First-principles data

Task: estimate the transition-state theory on optB88-vdW//r²SCAN+rVV10 result for the reaction O-H* + B2H6 → O-BH2* + BH3* + H2 (with further changes of bonds) on a-SiO2 (4.1 OH/nm²) (at a gas pressure of 10 Pa, in a 1.45 nm² simulation cell) (remark: r2SCAN+rVV10 missed its lab check on sticking probabilities; one patch of a glass that a learned potential made; other bonds change too; the slab has a lower form).
Answer: log10 of the net rate per site in s⁻¹ at 150 °C, for this reaction in the absence of competing ones -5.2, log10 of the net rate per site in s⁻¹ at 250 °C, for this reaction in the absence of competing ones -4.1, log10 of the net rate per site in s⁻¹ at 350 °C, for this reaction in the absence of competing ones -3.2 and log10 of the net rate per site in s⁻¹ at 450 °C, for this reaction in the absence of competing ones -2.6

Task: estimate the transition-state theory on r²SCAN+rVV10 result for the reaction [C6H5S]* + MoCl5 → Cl* + [C6H5S]MoCl4 at a full inhibitor layer of benzenethiol (bound by PhSH + NH2* → C6H5S* + NH3; 3.4 per nm²), less one molecule per cell, on amorphous Si3N4 film surface with NH2 and NH site densities of 4.3 and 4.3 nm⁻², respectively (at a gas pressure of 10 Pa, in a 1.16 nm² simulation cell) (remark: not checked against measurements; from a constrained structure, not a true saddle; its edge-sharing tetrahedra may be unusually reactive; its electronic state is in doubt; one patch of a glass that a learned potential made; the slab has a lower form; with estimated vibrations).
Answer: log10 of the net rate per site in s⁻¹ at 250 °C, for this reaction in the absence of competing ones -11.6, log10 of the net rate per site in s⁻¹ at 400 °C, for this reaction in the absence of competing ones -9.5 and log10 of the net rate per site in s⁻¹ at 550 °C, for this reaction in the absence of competing ones -8.1

Task: estimate the transition-state theory on r²SCAN+rVV10 result for the reaction [C5H7O2]* + Mo(NMe2)4 → NMe2* + [C5H7O2]Mo(NMe2)3* (Mo(NMe2)4 = tetrakis(dimethylamido)molybdenum) at a full inhibitor layer of acetylacetone (enol) (bound by Hacac + OH* → C5H7O2* + H2O; 3.6 per nm²) on a-Al2O3 (7.2 OH/nm²) (at a gas pressure of 10 Pa, in a 1.11 nm² simulation cell) (remark: not checked against measurements; a higher saddle may lie on the way; from a constrained structure, not a true saddle; in the adsorbed product the ligand only bridges to the surface; one patch of a glass that a learned potential made; the product can fall back, so it assumes a further step that takes 1 s; the slab has a lower form; with estimated vibrations).
Answer: log10 of the net rate per site in s⁻¹ at 150 °C, for this reaction in the absence of competing ones -35.7, log10 of the net rate per site in s⁻¹ at 250 °C, for this reaction in the absence of competing ones -32.4 and log10 of the net rate per site in s⁻¹ at 350 °C, for this reaction in the absence of competing ones -30.2

Q: What does transition-state theory on HSE06-D3(BJ)//r²SCAN+rVV10 give for the reaction HfCp(OMe)3 → Hf(C5H5)(OMe)2* + OMe* (HfCp(OMe)3 = (cyclopentadienyl)trimethoxohafnium) on a-HfO2 (6.7 OH/nm²) (at a gas pressure of 10 Pa, in a 1.19 nm² simulation cell) (remark: r2SCAN+rVV10 missed its lab check on sticking probabilities; a lower path may exist; one patch of a glass that a learned potential made; the product can fall back, so it assumes a further step that takes 1 s; with estimated vibrations)?
A: The log10 of the net rate per site in s⁻¹ at 150 °C, for this reaction in the absence of competing ones is -2.4, the log10 of the net rate per site in s⁻¹ at 250 °C, for this reaction in the absence of competing ones is -1.8, the log10 of the net rate per site in s⁻¹ at 350 °C, for this reaction in the absence of competing ones is -1.5 and the log10 of the net rate per site in s⁻¹ at 450 °C, for this reaction in the absence of competing ones is -3.3.

Q: What does transition-state theory on optB88-vdW//r²SCAN+rVV10 give for the reaction [C4H9S]* + Hf(MeCp)2Me(OMe) → Me* + [C4H9S]Hf(MeCp)2(OMe) (Hf(MeCp)2Me(OMe) = methoxo(methyl)bis(methylcyclopentadienyl)hafnium) at a full inhibitor layer of butanethiol (bound by BuSH → C4H9S* + ½ H2; 5.7 per nm²) on bare ruthenium(0001) (at a gas pressure of 10 Pa, in a 1.57 nm² simulation cell) (remark: not checked against measurements; an inhibitor lifts off the surface, over an unknown barrier; from a constrained structure, not a true saddle; the final products' energy is unknown; with estimated vibrations)?
A: The log10 of the net rate per site in s⁻¹ at 150 °C, for this reaction in the absence of competing ones is -74.8, the log10 of the net rate per site in s⁻¹ at 250 °C, for this reaction in the absence of competing ones is -61.4 and the log10 of the net rate per site in s⁻¹ at 350 °C, for this reaction in the absence of competing ones is -52.2.

Task: estimate the transition-state theory on r²SCAN+rVV10 result for the reaction [C4H9S]* + GaCl3 → Cl* + [C4H9S]GaCl2* at a full inhibitor layer of butanethiol (bound by BuSH → C4H9S* + ½ H2; 5.9 per nm²), less one molecule per cell, on bare molybdenum(110) (at a gas pressure of 10 Pa, in a 1.54 nm² simulation cell) (remark: not checked against measurements; from a constrained structure, not a true saddle; other bonds change too; the top may be a constrained point on the way into the layer; with estimated vibrations).
Answer: log10 of the net rate per site in s⁻¹ at 150 °C, for this reaction in the absence of competing ones -5.2, log10 of the net rate per site in s⁻¹ at 250 °C, for this reaction in the absence of competing ones -4.2 and log10 of the net rate per site in s⁻¹ at 350 °C, for this reaction in the absence of competing ones -3.6

Task: estimate the transition-state theory on rev-vdW-DF2//r²SCAN+rVV10 result for the reaction HfCl4 → HfCl3* + Cl* at a full inhibitor layer of 1-hexyne (bound by BuCCH → C6H9* + ½ H2; 5.4 per nm²), less one molecule per cell, on bare W(110) (1.48 nm² cell, gas at 10 Pa) (remark: not checked against measurements; from a constrained structure, not a true saddle; other bonds change too; the product can fall back, so it assumes a further step that takes 1 s; the top may be a constrained point on the way into the layer; with estimated vibrations).
Answer: log10 of the net rate per site in s⁻¹ at 150 °C, for this reaction in the absence of competing ones -14.7, log10 of the net rate per site in s⁻¹ at 250 °C, for this reaction in the absence of competing ones -13.8 and log10 of the net rate per site in s⁻¹ at 350 °C, for this reaction in the absence of competing ones -13.8

Q: What does transition-state theory on rev-vdW-DF2//r²SCAN+rVV10 give for the reaction [C4H3S]* + Ru(tmm)(CO)3 → [C4H3S]Ru(tmm)(CO)2* + CO (Ru(tmm)(CO)3 = tricarbonyl(trimethylenemethane)ruthenium) at a full inhibitor layer of thiophene (bound by thiophene → C4H3S* + ½ H2; 3.9 per nm²), less one molecule per cell, on clean TiN(100) surface (at a gas pressure of 10 Pa, in a 1.78 nm² simulation cell) (remark: not checked against measurements; an unconfirmed saddle; other bonds change too; with estimated vibrations)?
A: The log10 of the net rate per site in s⁻¹ at 150 °C, for this reaction in the absence of competing ones is -13.5, the log10 of the net rate per site in s⁻¹ at 250 °C, for this reaction in the absence of competing ones is -11.0 and the log10 of the net rate per site in s⁻¹ at 350 °C, for this reaction in the absence of competing ones is -9.3.

Q: What does transition-state theory on HSE06-D3(BJ)//r²SCAN+rVV10 give for the reaction O-H* + HfCl4 → O-HfCl3* + HCl at a full inhibitor layer of (dimethylamino)trimethylsilane (bound by SiMe3(NMe2) + H* → SiC3H9* + C2H7N; 3.0 per nm²) on hydroxylated monoclinic ZrO2(-111), with 4.5 bridging OH per nm² (1.33 nm² cell, gas at 10 Pa) (remark: not checked against measurements; a higher saddle may lie on the way; from a constrained structure, not a true saddle; the separated products may be too high; the true top may be higher; with estimated vibrations)?
A: The log10 of the net rate per site in s⁻¹ at 150 °C, for this reaction in the absence of competing ones is -17.7, the log10 of the net rate per site in s⁻¹ at 250 °C, for this reaction in the absence of competing ones is -13.9 and the log10 of the net rate per site in s⁻¹ at 350 °C, for this reaction in the absence of competing ones is -11.3.